tetragonal Sr4GeP (#123) by r2SCAN meta-GGA => calculated E_g 0.00 eV
trigonal Cs2GdYS4 (#164) by HSE06 hybrid DFT => calculated E_g 3.11 eV
tetragonal Fr3Mn2Cl7 (#139) by r2SCAN+U+rVV10 => calculated E_g 4.56 eV
tetragonal La5S8 (#82) by r2SCAN+rVV10 => calculated E_g 0.00 eV